DFT results

Crystal  Symmetry  System  Functional  Remark  Result  experiment
intermetallic MnRh5Cu2  I4/mmm  under biaxial strain of +0.8% in the (100) plane  HSE06  -  DOS within ~0.2 eV of E_F 0.628 states/eV per atom; spin polarization near the Fermi level 28.28 %; maximum site-projected spin moment 4.256 μ_B; ΔE vs. the undeformed cell 1.176 meV atom⁻¹; mean biaxial stress (tension positive) 1.794 GPa  -
BeMg3Se2Te2  Pmm2  -  SevenNet-l3i5 (machine-learned potential)  -  isotropic shear modulus μ (Hill approximation) 17.54 GPa; Young's modulus (Voigt–Reuss–Hill average) 45.92 GPa; ν (Hill average) 0.309; longitudinal wave velocity of the polycrystalline aggregate 4.143 km s⁻¹; polycrystalline shear wave velocity 2.177 km s⁻¹; Θ_D (elastic) 239.3 K  -
Sr3Ge2O7  I4/mmm  under uniaxial strain of +3% in the [110] direction, other dimensions fixed  PBEsol  -  m_h* (harmonic average over directions) 1.404 m_0; ΔE vs. the undeformed cell 8.549 meV atom⁻¹; axial stress under uniaxial loading (tensile positive) 7.642 GPa  -
ZrMo2C2 (zirconium molybdenum carbide)  Immm  -  r2SCAN  -  mass density 7.592 g/cm^3; average nearest-neighbour interatomic distance 2.154 Å; unit-cell parameter a 3.154 Å; lattice constant b 4.185 Å; length of lattice vector c 10.18 Å; average nearest-neighbor distance at the 4-coordinate Mo site 2.119 Å  -
GeIBr  C2/m  -  HSE06  -  calculated smallest direct gap 2.744 eV  -
ZnSiBiSb  I212121  -  r2SCAN  -  lowest zone-center optical phonon frequency (negative if imaginary) 45.89 cm-1  -
FeSn (iron monostannide)  C2/m  antiferromagnetic order between adjacent (010) planes  r2SCAN  -  DOS within ~0.4 eV of E_F 0.522 states/eV per atom; maximum site-projected spin moment 2.466 μ_B  FeSn (P6/mmm): ordered moment = 1.55 μB (for Fe, 4.2 K)
In3AlP2Sb2  Cm  -  SevenNet-0 (machine-learned potential)  -  lowest zone-center optical phonon frequency (negative if imaginary) 33.06 cm-1  -
CaH4O2Br2  C2/m  -  SG4  -  mean atomic volume 18.8 A^3/atom  -
ReW3O12 (rhenium tungsten oxide)  Im-3m  at the lattice parameters of U3ReO12  r2SCAN  -  DOS within ~0.4 eV of E_F 0.173 states/eV per atom  -
ordered Zn0.5Cd1.5TaPd9  I4mm  -  PET-OMAD-S (machine-learned potential)  without LO-TO splitting  highest-frequency Γ mode without LO–TO splitting 228 cm-1  -
C (carbon)  R-3m  uniaxially strained by -0.5% along [0001]  r²SCAN+rVV10  -  unit-cell parameter a 2.455 Å; length of lattice vector c 20.39 Å; mass density 2.248 g/cm^3; average nearest-neighbour interatomic distance 1.418 Å; shortest C nearest-neighbour distance 1.418 Å; longest C bond length in the first coordination shell 1.418 Å  unstrained C (hexagonal, P63/mmc): density = 2.26 g/cm³ (293 K)